First-principles data

At the ωB97M-V//r²SCAN+rVV10 level, the reaction Li* + F* + 2 NMe3(g) → Li vacancy + LiF(NMe3)2(g) at a top Li atom (originally bonded to 5 F) on (100) surface of LiF (1.18 nm² supercell) (remark: not checked against measurements) shows an overall reaction energy, normalised to the number of atoms removed of 2.42 eV.
At the r²SCAN ΔSCF level, Ga-site Be adjacent to As-site Te in CuAu-I ordered As2GaIn [P-4m2, tetragonal] (In and Ga in alternate (001) planes (the real alloy is mostly random), charge 0, atom: Te with 1 Be at 2.56 Å, 1 Ga at 2.72 Å and 2 In at 2.84 Å, part of the defect) (remark: such values missed their lab check, which had only other elements; one k-point can split like atoms by about 0.3 eV) shows a Te 3d binding energy minus that of tellurium substituting for arsenic in charge state +1 of -0.31 eV, an initial-state term of ΔEB(Te 3d) (reference: Te on the As site, defect charge +1) of -0.35 eV and a Te 3d XPS shift due to final-state effects (referenced to tellurium substituting for arsenic in the +1 charge state) of 0.04 eV.
At the r²SCAN+rVV10 level, the band of the Hf-Cl stretch of Cl bonded to Hf (one mode per cell) at the reacting site after the step La-O-H* + HfCl4 → La-O-HfCl3* + HCl (earlier: LaCp3 binds at O-H and loses Cp as CpH, then H2O replaces the grafted group's Cp with OH, releasing CpH (twice)) on α-cristobalite SiO2(101) surface with 4.9 single silanol groups per nm² (1.6 nm² surface cell) (remark: not checked against measurements; the product may have lower forms; less sure, as it couples to atoms that were held) shows a per-cell infrared absorption intensity for light polarized normal to the surface of 0.0 km/mol.
According to r²SCAN on HSE06 geometries, La-site Y in hexagonal La2O3 [P-3m1, trigonal] (charge +1, spin 1/2, about C1 symmetry, nucleus: La with 7 O at 2.32 to 2.78 Å, 2.78 Å from the atom with the most spin) (remark: the isotropic part lacks core polarization) has an isotropic hyperfine constant a_iso of ¹³⁹La of -16.3 MHz and an anisotropic ¹³⁹La hyperfine coupling constant b (A∥ = a + 2b) of 1.83 MHz.
At the transition-state theory on PBEsol with r²SCAN+rVV10's prefactor level, a single W adatom on Cu(111) with Pb in a quarter of its top layer (remark: not checked against measurements; the adatom is metastable, as it's lower once it enters or rearranges the surface; functionals disagree on its spin; the added element's arrangement is assumed; the prefactor is assumed, and may be tenfold off) shows an exchange frequency per pathway with a surface atom at 25 °C of 2.2e-07 s⁻¹, an exchange frequency per pathway with a surface atom at 100 °C of 0.0015 s⁻¹, an exchange frequency per pathway with a surface atom at 250 °C of 35 s⁻¹ and an exchange frequency per pathway with a surface atom at 400 °C of 9300 s⁻¹.
According to HSE06 ΔSCF on r²SCAN geometries, an In atom (with a share of the trapped electrons; neighbours O at 2.10, 2.29, 2.37 and 2.45 Å; H at 2.22 Å; nearest metal Ga at 2.71 Å; 1.76 Å from the defect) at an O vacancy with one H 2.8 Å away (charge -1; as H on metal; the missing O was bonded to 2 In and 2 Ga; the metals nearest to the vacant site are In at 1.8 Å, Ga at 1.9 Å, In at 2.2 Å, Ga at 2.5 Å and Ga at 3.6 Å) in amorphous oxide of In and Ga in the atomic ratio 2:1 (remark: not checked against measurements; a learned potential made the glass; metals trap two of the electrons, and in HSE06 such forms are almost never as stable as charge +1; includes a lasting rearrangement of the glass; without the cell's charged background, about 0.2 eV higher per unit of positive charge) has an In 3d BE shift vs. mean In BE of the defect-free film of -0.17 eV.
At the DFT-LDA level, a bilayer of GaSe-type GaInS2 (S-In-Ga-S from the bottom) on SnS2 in AbC AbbA stacking (site letters run upward, cations lowercase and anions uppercase, layers constrained to equal in-plane lattice constants) (remark: not checked against measurements) shows a valence band edge Ev relative to the vacuum above the top surface of -6.139 eV and a CBM vs. vacuum (top surface) of -5.020 eV.
At the ωB97M-V//ωB97X-D3(BJ) level, gaseous MoCpCl3 (remark: the singlet is spin-contaminated, so the true gap may be twice this) shows a singlet–triplet energy difference (singlet minus triplet) of 32.3 kJ/mol.
According to optB88-vdW//rev-vdW-DF2, HI on the (111) surface of iridium precovered with 13.6 fluorine atoms per nm² (supercell area of 1.03 nm²) (remark: the same calculation in rev-vdW-DF2 missed its lab check on clean surfaces; an adsorbed state may be short-lived) has an adsorption energy (negative values indicate binding) of -1.64 eV.
According to rev-vdW-DF2, the band of the bend of CH bonded to two C and Rh (mixed with the C-C stretch of CH bonded to two C and Rh; the 3rd highest in wavenumber of 6 such; 2 modes per cell) at the reacting site before the step C5H5* + H* → CpH (earlier: CpH dissociates at a bond to H) on bare rhodium (111) substrate (1.0 nm² surface cell) (remark: such values missed their lab check in r2SCAN+rVV10) has a harmonic vibrational frequency (intensity-weighted average) of 1028 cm^-1.
According to TASK, a vacant O site with NH introduced, near the interface of amorphous La2O3 on amorphous SiO2 (depth in a-La2O3 = 1.8 Å, relative to interface 1) (remark: one site in one model; the passivant doesn't stay bonded at the defect; its depth differs with its charge; the same calculation in HSE06 missed its lab check) has a trap energy ET − EV for the 0/-2 transition, with respect to the a-La2O3 valence band of 3.44 eV.
At the G0W0@ωB97X-D3(BJ)//ωB97X-D3(BJ) level, gaseous NiCl(OH) (name: chloro(hydroxo)nickel) (remark: not checked against measurements) shows an electron binding energy of occupied level 7, numbered downward from the highest with degenerate levels taken together of 12.3 eV, an electron binding energy of occupied level 8, numbered downward from the highest with degenerate levels taken together of 12.4 eV, an electron binding energy of occupied level 9, numbered downward from the highest with degenerate levels taken together of 12.4 eV, an electron binding energy of occupied level 10, numbered downward from the highest with degenerate levels taken together of 13.0 eV, an electron binding energy of occupied level 11, numbered downward from the highest with degenerate levels taken together of 13.6 eV and an electron binding energy of occupied level 12, numbered downward from the highest with degenerate levels taken together of 13.8 eV.
According to r²SCAN, a freestanding 1.48-nm-thick (01-12)-oriented thin film of Al3Pt2 [P-3m1, trigonal] (thickness of 21 atomic planes) (remark: this method missed its lab check on elements' work functions) has a work function of 4.75 eV.
According to rev-vdW-DF2, the band of the Hf-O stretch of O bonded to Hf and two Ru (one mode per cell) at the reacting site after the step HfCl4 → HfCl3* + Cl* on Ru(0001) covered by a quarter monolayer of hcp-hollow O in a (2×2) structure (1.0 nm² surface cell) (remark: not checked against measurements; the product may have lower forms) has a per-cell infrared absorption intensity for light polarized normal to the surface of 7.1 km/mol.
At the one-shot HSE06 on r²SCAN+rVV10 orbitals and geometries level, a substrate-free ZrO2 film with a thickness of 6 cation layers, cut parallel to the (111) plane of the polar Pca21 crystal (polar axis c, with 1 × (OH⁻ added on the positive face and H⁺ added on the negative face), doped with 1 Al for Zr and 1 interstitial H per 46 Å² cell, dopants in the outermost cation layer at the polarization's negative face) (remark: not checked against measurements; includes a lasting rearrangement of the host; sensitive to the arrangement of H; the k-mesh can miss a band edge) shows an ionisation energy of the positively polarised face of 7.29 eV, an IP (P⁻ surface) of 7.56 eV, a P+ surface electron affinity of 2.09 eV, a P− surface electron affinity of 2.37 eV and a calculated VBM–CBM gap (counting any surface states) of 5.19 eV.
According to r²SCAN, Nb_Si at a 30° Si-core Shockley partial on the (0001) basal plane of CSi [P63mc, hexagonal] (4H polytype, Burgers vector 1/3⟨1-100⟩, line along ⟨11-20⟩, glide plane (0001), core structure: glide set, with its core atoms paired along the line, one defect per 12.3 Å of line) has a distance between niobium and its closest atom in the bulk, charge +1 of 2.02 Å and a Löwdin charge of Nb in the bulk, charge state +1 of 1.23 e.
According to RPBE//r²SCAN+rVV10, the reaction Al(OCH3)* + 2 F* → Al vacancy + AlF2(OCH3)(g) at a top Al atom (originally bonded to 3 F and 3 O) on F-terminated α-Al2O3(0001) (10.2 F/nm²) (reconstructed surface, 1.37 nm² cell) (remark: not checked against measurements; the surface has many rebuilt forms, and lower ones may exist) has a desorption energy of the etching product of 3.45 eV.
According to r²SCAN, layered hexagonal AlN alloyed with Zn and Hf (8.33% and 8.33% of the cation sublattice, respectively), flat layers imposed (epitaxially strained to the (0001) plane of the wurtzite phase at +3% biaxial strain, single Al40Zn4Hf4N48 SQS) (remark: not checked against measurements) has an a of 3.261 Å and a lattice parameter c of 4.377 Å.
At the r²SCAN level, Dy-site Cu in Dy2O3 [Ia-3, cubic] (8a site, CN = 6 (O), d_avg = 2.28 Å) shows a Bader charge of the Cu atom in charge state +2 of 1.47 e, a Bader charge of the Cu atom in charge state +1 of 1.41 e, a Bader charge of the Cu atom in charge state 0 of 1.37 e, a Bader charge of the Cu atom in charge state -1 of 1.19 e and a Bader charge of the Cu atom in charge state -2 of 0.60 e.
At the GGA-PBEsol level, N-site F adjacent to the N vacancy in rock-salt NZr (lowest-energy state along the hop path) (remark: not checked against measurements) shows a lowest eigenvalue of the elastic dipole tensor (positive for lattice expansion) of 5.0 eV, an intermediate principal elastic dipole component (sign convention: positive = expansive) of 6.5 eV and a maximum eigenvalue of the elastic dipole tensor Pij (positive = expansive) of 7.3 eV.
According to r²SCAN ΔSCF, P-site C adjacent to a P antisite on the In site in zinc-blende InP [F-43m, cubic] (charge -1, atom: P with 1 C at 1.73 Å, part of the defect) (remark: such values missed their lab check, which had only other elements; one k-point can split like atoms by about 0.3 eV) has a ΔEB(P 2p) relative to the perfect crystal of 1.12 eV, an initial-state P 2p binding-energy shift with respect to the pristine crystal of 1.10 eV and a screening contribution to the P 2p binding-energy shift with respect to the pristine crystal of 0.02 eV.
At the PBEsol on HSE06 geometries level, Ga on Al's site next to Li on Al's site in wurtzite AlN [P63mc] (charge -1, spin 1/2, about Cs symmetry, nucleus: Al with 4 N at 1.87 to 1.91 Å, 1.88 Å from the atom with the most spin, mean of 2 alike) shows a ²⁷Al quadrupolar coupling constant of 5.22 MHz and a spin density integrated over the atom's Voronoi cell of 0.000 electrons.
According to r²SCAN, an O monovacancy close to the am-Al2O3/beta-Ga2O3(-201) heterointerface (3.3 Å into the β-Ga2O3 from interface 1, total charge +2, reaction: H in the O vacancy + H on a nearby anion → the vacancy + H2) (remark: one path at one site in one model; not checked against measurements) has a forward activation energy of 1.62 eV, a reverse reaction barrier of 0.98 eV and a total-energy change from initial to final state of 0.64 eV.
At the optB86b-vdW on r²SCAN geometries level, Rh-site Pd in AlRh [Pm-3m, cubic] (chemical potentials bounded by the elemental phases or spontaneous vacancy formation, competing compounds not considered) (remark: not checked against measurements) shows a defect formation energy of dissolved Pd, Rh-rich chemical potentials, bulk Pd reference of 0.61 eV and a defect formation energy of dissolved Pd, Al-rich chemical potentials, bulk Pd reference of -1.12 eV.
At the r²SCAN ΔSCF on r²SCAN+rVV10 geometries level, a C atom (bonded to 2 H, C and S) of intact adsorbed EtSH on bare GaN(10-10) (coverage 1.01 per nm²) (remark: its lab check passed, but had no case like this; at best metastable, as a reacted form is lower) shows an EB(C 1s) (adsorbate-free surface E_vac = 0, calibrated to one experimental line) of 291.10 eV.
According to ωB97M-V//ωB97X-D3(BJ), the Co(tmeda)Cl2 + SiH2Cl2 → CoH(tmeda)Cl + SiHCl3 ligand-transfer reaction in the gas phase (tmeda: tetramethylethylenediamine) has an Eckart tunneling correction factor for the highest transition state at 100 °C of 1, an Eckart tunneling correction factor for the highest transition state at 200 °C of 1, an Eckart tunneling correction factor for the highest transition state at 300 °C of 1 and an Eckart tunneling correction factor for the highest transition state at 400 °C of 1.
At the HSE06-D3(BJ)//r²SCAN+rVV10 level, the reaction O-H* + InEt2(hmds) → O-InEt2* + SiMe3(NHSiMe3) (first ligand exchange; hmds = bis(trimethylsilyl)amido) on OH-covered bixbyite In2O3(111), bridging OH site density 3.4 per nm² (1.78 nm² supercell) (remark: r2SCAN+rVV10 missed its lab check on barriers) shows an Ea from the adsorbed state of 0.29 eV, a transition state energy with respect to the isolated reactants of -1.95 eV and an activation energy of the reverse reaction starting from the adsorbed products of 0.14 eV.
According to HSE06 on r²SCAN geometries, an H atom (neighbours In at 1.89 Å (which has 4 O), In at 2.06 Å (5 O), In at 2.20 Å (5 O); nearest O at 2.48 and 2.66 Å) at an O vacancy holding one H (charge 0; as H on metal; the missing O was bonded to 4 In; nearest metals In at 2.1 Å, In at 2.1 Å, In at 2.1 Å, In at 2.6 Å and In at 2.9 Å) in a-InGaZnO (In:Ga:Zn = 3:2:1) (remark: a learned potential made the glass; it may ionize in a larger cell; this form is never the stable one in HSE06) has a s-channel spin population in the atom's projector augmented-wave sphere of 0.005 electrons.
At the r²SCAN on HSE06 geometries level, As on Ge's site next to As on Ge's site in rutile GeO2 [P42/mnm] (charge +1, spin 1/2, about C2v symmetry, nucleus: As with 6 O at 1.88 to 2.01 Å, part of the defect and with the most spin) (remark: this charge is never the stable one) shows an arsenic-75 quadrupolar coupling constant CQ of -26.9 MHz and a spin density integrated over the atom's Voronoi cell of 0.267 electrons.
At the RPBE level, F_i at the tetragonal MoSi2(110)/N-terminated WC-type TaN(0001) coincidence-lattice interface (one solute per 0.71 nm² of interface, lattice-matched at 4:9 surface cells with a 0.1° twist, mismatch strain of 2.8% and 2.5% taken up by TaN) (remark: the same calculation in r2SCAN missed its lab check; an idealized interface, with no sites tried inside the TaN; the fracture surfaces are metastable) shows a change in Griffith work of interfacial separation per solute atom (Rice-Wang, negative if embrittling), solute on the MoSi2 fracture surface of -2.34 eV.
According to HSE06 (relaxed in HSE06), F on O's site in amorphous Ga-Zn oxide (Ga:Zn = 5:1) (at an O site originally bonded to Ga at 1.87 Å, Ga at 1.93 Å, Ga at 1.95 Å) (remark: a learned potential made the glass; not checked against measurements; one site in one model; includes a lasting rearrangement of the glass) has a Fermi level, counted upwards from the conduction band minimum, at which the ion takes two electrons and parts into a neutral O vacancy and a distant ion (charge +1) of 0.13 eV.
At the HISS level, a near-interface indium vacancy at the Al2O3/In0.5Ga0.5As(001) interface with cation termination (9.3 Å into the In0.5Ga0.5As from interface 2, the lower cation-terminated (001) face of In0.5Ga0.5As against Al2O3, at a site bonded to 4 As) (remark: one site in one model; the defect moves or rebonds away from this site; the same calculation in HSE06 missed its lab check) shows a (+3/+1) charge transition level above the VBM of In0.5Ga0.5As of 0.30 eV and a (+1/-2) charge transition level above the VBM of In0.5Ga0.5As of 0.56 eV.